| formula | space group | method | result |
|---|---|---|---|
| K₃TlCo₂F₉ | P-3m1 | r²SCAN+U | ΔEf -2.5 eV atom⁻¹ |
| NiPtO₂ | R-3m | r²SCAN+U | calculated VBM–CBM gap 0.0 eV |
| Zr₄NbTe₄ | I4/m | r2SCAN meta-GGA | optical absorption per unit volume of a small spherical particle in water between 400 and 700 nm 20 μm²/μm³; optical absorption per unit volume of a small spherical particle in water between 700 and 1350 nm 6.1 μm²/μm³ |
| Ca₂Cu₄Sn₃Ge | P-4m2 | r2SCAN meta-GGA | crystal density 6.30 g/cm³ |